First-principles data

formula  system  method  remark  potential energy (relative to the slab at rest and the projectile far away) [eV]
fluorinated (-111)-oriented surface of monoclinic-phase HfO2 with fluorine at 18.3 atoms per square nanometre  one impact of a neutral 25 eV Cl atom, incident along the normal, on a line that passes 1.14 Å from F 1.0 Å above the top and 1.30 Å from Hf 0.5 Å below the top, slab at 0 K, at the moment of the greatest force on the projectile  r²SCAN  not checked against measurements; one trajectory, not a mean  12.75
initially bare Cu(111), after adding 9.1 Cl per nm²  one impact of a neutral 15 eV Ar atom, incident along the normal, on a line that passes 0.84 Å from Cl 1.6 Å above the top and 0.17 Å from Cu 0.4 Å below the top, slab at 0 K, at the moment of the greatest force on the projectile  RPBE on r2SCAN geometries  not checked against measurements; one trajectory, not a mean  6.76
single-layer WSe2  one impact of a neutral 5 eV O atom, incident along the normal, on a line that passes 0.51 Å from Se at the top and 1.48 Å from W 1.7 Å below the top, slab at 0 K, at the moment of the greatest force on the projectile  PBEsol on r2SCAN geometries  not checked against measurements; one trajectory, not a mean  3.04
bare W(110)  one impact of a neutral 25 eV O atom, incident along the normal, on a line that passes 0.87 Å from W at the top and 0.84 Å from W 2.1 Å below the top, slab at 0 K, at the moment of the greatest force on the projectile  RPBE on r2SCAN geometries  not checked against measurements; one trajectory, not a mean  11.30